First-principles data

1. MgI$_2$ (space group I$\bar{4}$2d, No. 122): HSE theoretical bandgap 4.65 eV
2. AuGaI4 (space group I-4): HSE magnetic moment per atom 0.00 Bohr magnetons per atom
3. perovskite CaHfO$_3$: r²SCAN theoretical minimum direct band gap 5.04 eV
4. TaI$_2$Cl$_2$ (space group Immm, No. 71): r²SCAN+rVV10 volumetric mass density 5.57 g/cc, decomposition energy ΔE$_d$ (compound minus competing phases) -22 meV atom⁻¹, E$_{coh}$ 3.89 eV per atom
5. Cr$_2$TcO$_6$ (space group P4$_2$/mnm, No. 136): r²SCAN+U magnetic moment per atom 0.78 Bohr magnetons per atom
6. SrCuAlS3 (space group Cmcm): HSE theoretical bandgap 1.98 eV
7. NaTl$_2$AlF$_6$ (space group Fm$\bar{3}$m, No. 225): G0W0 from r²SCAN (with r²SCAN's spin-orbit coupling added) theoretical direct bandgap E$_g$,dir (G0W0 with SOC) 7.24 eV, theoretical G0W0+SOC direct–fundamental gap difference 0.00 eV
8. PtI$_3$Cl (space group Cc, No. 9): r²SCAN+rVV10 ΔE$_f$ -0.27 eV per atom
9. Rb$_2$KCuCl$_6$ (space group P2$_1$/c, No. 14): r²SCAN+rVV10 decomposition energy per Cl$_2$ released 0.61 eV per molecule, first-stage gravimetric Cl$_2$ release capacity 7.3 %
10. NaRh$_6$Zn$_4$Sn (space group I4/mmm, No. 139): r²SCAN G 77 GPa
11. InBr (space group Cmcm, No. 63): GGA-PBE ΔE$_f$ -0.69 eV per atom; vs experimental value: formation enthalpy -173.6 kJ/mol (298 K)
12. NaPb$_2$NbO$_5$ (space group P4mm, No. 99): vdW-DF-cx ΔE$_f$ -1.90 eV per atom
13. CrBO$_3$ (space group R$\bar{3}$c, No. 167): PBEsol+DMFT at 600 K proportion of states on the magnetic ions at that gap's poorer edge 84 %
14. NbFeCoZn (space group F-43m): r²SCAN maximum magnetic moment on an individual atom 2.20 μ_B, magnetization 0.00 T, unsigned degree of spin polarisation at E$_F$ 0.0 %
15. K$_8$LaCo (space group P$\bar{3}$m1, No. 164): the learned potential PET-OMat, at its own relaxed structure and not DFT's MLIP-relaxed volume 58.07 Å^3/atom, MLFF-predicted E$_{form}$ after MLFF relaxation 0.022 eV per atom, formation energy with respect to competing phases, with relaxations and energies from the same ML interatomic potential 48 meV atom⁻¹
16. CsFe$_2$F$_6$ (space group Imma, No. 74): r²SCAN+U magnetic moment per atom 0.00 Bohr magnetons per atom
17. Sr2CuPdO4 (space group P21/m): r²SCAN+rVV10 maximum magnetic moment on an individual atom 0.51 μ_B, magnetization 0.00 T, min(E$_{non}$-FM) − E$_{FM}$ -102 meV per magnetic atom
18. RbCuFeF$_7$ (space group Pc, No. 7): r²SCAN+U magnetic moment per atom 0.00 Bohr magnetons per atom
19. PmPd$_6$Bi (space group Fm$\bar{3}$m, No. 225): r²SCAN ΔE$_f$ -0.51 eV per atom
20. Nb$_7$B$_4$C$_4$ (space group Immm, No. 71): GGA-PBE volumetric mass density 7.48 g/cc, decomposition energy ΔE$_d$ (compound minus competing phases) -3 meV atom⁻¹, E$_{coh}$ 7.71 eV per atom, DOS at E$_F$ 0.21 per eV per atom
21. Tl$_3$ScF$_6$ (space group Cc, No. 9): r²SCAN mean atomic volume 18.4 Å^3/atom
22. IrTe6F3 (space group R-3c): r²SCAN+rVV10 ΔE$_f$ -0.81 eV per atom
23. NbS$_2$IBr (space group P$\bar{1}$, No. 2): r²SCAN+rVV10 theoretical bandgap 1.57 eV
24. ZnPdF4 (space group I41md): r²SCAN maximum magnetic moment on an individual atom 1.38 μ_B, magnetization 0.00 T, min(E$_{non}$-FM) − E$_{FM}$ -29 meV per magnetic atom
25. LaPtGe (space group P6$_3$/mmc, No. 194): r²SCAN ΔE$_f$ -1.17 eV per atom
26. CoV$_2$O$_6$ (space group C2/c, No. 15): r²SCAN+U ΔE$_f$ -2.12 eV per atom
27. Ca2MnPCl3 (space group P3m1): r²SCAN+rVV10 mean atomic volume 24.6 Å^3/atom
28. double perovskite Ba2YSbO6 (space group Fm-3m): HSE ΔE$_f$ -2.76 eV per atom
29. RbYbLuF6 (space group P3m1): r²SCAN mean atomic volume 16.1 Å^3/atom
30. LiSiBO$_4$ (space group I$\bar{4}$, No. 82): GGA-PBE G 64 GPa, Young's modulus of elasticity 154 GPa
31. BiSe2 (space group C2/m): r²SCAN+rVV10 theoretical bandgap 0.94 eV
32. TiPtBe2 (space group Fm-3m): r²SCAN (remark: the magnetic order is undecided) magnetic moment per atom 0.04 Bohr magnetons per atom